| formula | space group | case | theory | remark | result |
|---|---|---|---|---|---|
| SrZn3Ga | I4mm, #107 | O(i)^×, 25-atom supercell, referenced to the pure elements | mBEEF | doubtful: it includes the strain energy of another functional's geometry | E_f -3.1 eV |
| CaMg5Cu2 | Immm, #71 | - | r2SCAN+rVV10 | - | average volume per atom 21 A^3/atom |
| Ti2Nb3Ru5 | C2/m | (100) surface, 19.4 Å film | optB88-vdW | - | WF 4.2 eV |
| Ba2Mg17 | R-3m | neutral Ba vacancy, 38-atom cell | r²SCAN | - | mean radial displacement of the defect's first coordination shell (positive outward) -0.005 Å; largest displacement of a host atom 0.092 Å |